First-principles data

When the dissociation of adsorbed SiH2F into adsorbed SiH2 and F on Mo(110) is calculated with r2SCAN+rVV10//rev-vdW-DF2 (remark: not checked against measurements), the ΔE_rxn (species adsorbed separately) is 0.10 eV.
We ran optB88-vdW//r2SCAN+rVV10 on the reaction Ru(EtCp)2 → C14H17Ru* + H* (by C-H scission; Ru(EtCp)2 = bis(ethylcyclopentadienyl)ruthenium) at a full inhibitor layer of butanoic acid (bound by nPrCOOH → C4H7O2* + ½ H2; 6.3 per nm²), less one molecule per cell, on bare (0001) face of ruthenium (cell footprint 1.57 nm²) (remark: not checked against measurements; the inhibitors move aside, over an unknown barrier) and found that its ΔE_rxn (separated reactants → adsorbed products) is 1.27 eV.